First-principles data

[CCSD(T) at the basis limit] reaction in which SiH₂ inserts into the bond between H₃C and GeH₃: energy barrier of the insertion reaction = 58.55 kJ/mol, reaction energy E_rxn = -250.65 kJ/mol, triplet energy of the inserting species relative to its singlet = 92.14 kJ/mol
[ωB97M-V (PySCF)] reaction in which B(OH) inserts into the bond between H₃Si and GeH₃: energy barrier of the insertion reaction = 65.56 kJ/mol
[CCSD(T) at the basis limit] reaction in which GeH₂ inserts into the bond between H₃Si and SiH₃: energy barrier of the insertion reaction = 13.25 kJ/mol, reaction energy E_rxn = -182.39 kJ/mol
[CCSD(T) (Psi4, basis: cc-pV(T+d)Z)] reaction in which CF(OH) inserts into the bond between H₃Si and SiH₃: energy barrier of the insertion reaction = 72.92 kJ/mol